First-principles data

Within ωB97X-D3(BJ), the gas-phase abstraction Cu(Me-amd) + Cl → Cu(CH3NC(CH3)NCH2) + HCl (Me-amd: N,N'-dimethylacetamidinate) is found to have an entropy of reaction at 298 K and 1 bar of 11.9 J/(mol K) and a change in zero-point energy on reaction of -13.8 kJ mol⁻¹. The reaction Si-O + HCl → Si-Cl + H-O of one molecule with one Si-O bond in amorphous SiO2 (low density) (at one 1.62 Å bond picked as typical, with the attacked Si bonded to 4 O, and the leaving O to 2 Si at an angle of 129° to the bond) was studied in r²SCAN+rVV10 (remark: this method missed its lab check on reaction energies; the glass is a bond-switching model), where its reaction energy relative to the gas-phase molecule and the pristine glass (negative = exothermic) equals 0.98 eV. A Ru atom (in C14H17Ru; bonded to 7 C, and to 3 Ta of the surface) of reacted Ru(EtCp)2 (split into C14H17Ru (on Ta) and H (on Ta)) on clean Ta(110) surface (coverage 0.81 per nm²) was studied in PBEsol ΔSCF on r²SCAN+rVV10 geometries (remark: not checked against measurements; other products may be lower; less sure for a transition metal in a compound), where its core-level Ru 3d5/2 binding-energy shift (relative to Ru bonded to 10 C in gaseous Ru(EtCp)2, after adding the adsorbate-free surface's work function) equals -0.90 eV. V on Ir's site in amorphous Ir45Ta55 (mean over sites) was studied in r²SCAN (remark: not checked against measurements; a learned potential made the glass; only 2 sites gave a value), where its energy of substitution with V and Ir chemical potentials taken from the bulk elements equals 0.80 eV. a single Zr adatom on bare TaC(100) was studied in transition-state theory on RPBE with r²SCAN+rVV10's prefactor (remark: the same calculation in r2SCAN+rVV10 missed its lab check on barriers), where its single-path hopping rate in the most favourable direction at 25 °C equals 1.8e+10 s⁻¹ and its single-path hopping rate in the most favourable direction at 100 °C equals 4.2e+10 s⁻¹. Within detailed balance with unit sticking on r²SCAN+rVV10//rev-vdW-DF2, Mo(C6H6)2 adsorbed on the Mo(110) surface (remark: the same calculation in rev-vdW-DF2 missed its lab check on binding energies) is found to have a log10(k_des/s⁻¹) at 400 °C of -0.9. Within optB86b-vdW on r²SCAN geometries, V migration by the interstitial mechanism in TaB2 (P6/mmm) (remark: not checked against measurements) is found to have a migration barrier within the (001) plane of 2.05 eV, an activation energy for migration in three dimensions of 2.39 eV, a transition-state solution energy of V, highest saddle, vs. elemental bulk V of 9.55 eV, an energy of the true interstitial relative to the lowest-energy configuration, in which it occupies a host site of 1.57 eV and an E_m for the direct interstitial mechanism, solute never residing on a host site of 0.48 eV. A Ga atom (bonded to 4 O; 3.54 Å from the defect) at an O vacancy holding two H (charge 0; as two H on metals; the missing O was bonded to 2 Ga and 1 Zn; nearest metals Ga at 1.8 Å, Ga at 2.4 Å, Zn at 2.6 Å, Ga at 3.0 Å and Ga at 3.6 Å) in amorphous InGaZnO_x (In/Ga/Zn molar ratio 1/4/1) was studied in r²SCAN (remark: not checked against measurements; a learned potential made the glass; includes a lasting rearrangement of the glass; with the core hole its sign may differ), where its initial-state Ga 1s binding energy relative to the average for gallium in the defect-free film equals 0.11 eV and its defect-induced initial-state shift in the Ga 1s binding energy of the same atom equals 0.24 eV. Interstitial F in VC (Fm-3m) (most stable site, F takes a site of C and pushes that atom out, F next to 6 V and 4 C, host C displaced off the lattice sites) was studied in r²SCAN (remark: run without spin, though r2SCAN would give the crystal moments; rough, from a coarse k-mesh), where its trace of the relaxation volume tensor equals 11.5 Å^3. Within DD-r²SCAN, a Hf-on-Al substitution neighboring a Sr-on-La substitution in rhombohedral AlLaO3 (in its lowest form at each charge) (remark: rough, as the host's stress is far from linear; not checked against measurements) is found to have a P_min (q = 0), lowest principal value of the elastic dipole tensor P_ij (P > 0 for expansion) of 19.3 eV, a middle principal value of the elastic dipole tensor P_ij at q = 0 (positive = expands the crystal) of 20.4 eV and a largest principal value of the elastic dipole tensor in charge state 0 (positive for lattice expansion) of 21.4 eV. SiGe (F-43m) at a substitutional Zn doping level of 3.7×10²⁰ cm⁻³ (Ge-site dopant fraction x = 1.56%) (ordered alloy, periodic array of neutral dopants, at the undoped r2SCAN lattice, no spin-orbit coupling) was studied in TASK on r²SCAN geometries (remark: the same calculation in HSE06 missed its lab check), where its calculated band-gap change ΔE_g for jellium hole doping of the pure host to the same carrier concentration equals 0.018 eV, its m*_h,opt of the undoped host at matched carrier density with jellium compensation equals 0.294 m_e and its unscreened plasma frequency ħω_p (undoped host, same hole density, compensating jellium) equals 1.85 eV. The reaction Cu* + Br* + HCl(g) → Cu vacancy + CuCl(g) + HBr(g) at a top Cu atom (originally bonded to 3 Br) on (110) CuBr (1.78 nm² cell) was studied in r²SCAN+rVV10 (remark: this method missed its lab check on which materials etch; the whole slab distorted, so it may not be the real surface), where its ΔE_rxn per atom removed (overall reaction) equals 3.16 eV. Within PBE0-D3(BJ)//ωB97X-D3(BJ), the gas-phase dissociative ionization e⁻ + BMe3(SMe2) → BMe2(SMe2) + CH3⁺ + 2 e⁻ (remark: not checked against measurements) is found to have a minimum energy thermochemically required for the reaction at 0 K of 13.59 eV. Within BEEF-vdW on rev-vdW-DF2 geometries, an ordered monolayer of the sulfonic acid C10H5F17O3S (R-SO3H → RSO3* + ½ H2, R = 1H,1H,2H,2H-perfluorodecyl) on bare Au(111) surface (remark: not checked against measurements; without the herringbone reconstruction; a small difference, which magnifies errors) is found to have a differential reaction energy per molecule from 2.29 to 2.75 molecules/nm² (negative = favorable) of -1.6 eV and a differential reaction energy per molecule from 2.75 to 3.43 molecules/nm² (negative = favorable) of -1.2 eV. Within HSE06 ΔSCF, an In atom (bonded to 5 O at 2.01 to 2.15 Å; 3.8 Å from the defect's centre; 4.8 Å into the amorphous InGaZnO4 from the interface) at interstitial O (charge 0; 3.2 Å into the amorphous InGaZnO4 from the interface) in a stack of SiO2 on InGaZnO4 (both amorphous) (remark: atoms' shifts narrowly missed their lab check; one small model of the interface; includes a wider rearrangement of the stack) is found to have an In 3d binding energy shift relative to the average inside the defect-free amorphous InGaZnO4 of -0.13 eV. Si2H6* scission to SiH3SiH2* + H* on Si-terminated PtSi (011) (axis convention b < a < c) precovered by 15.8 Si nm⁻² (1.58 nm² cell) was studied in harmonic transition-state theory on RPBE//rev-vdW-DF2 (remark: the search may have missed a lower arrangement of the layer), where its log10 of the reaction probability per gas-surface collision at 300 °C equals -11.3.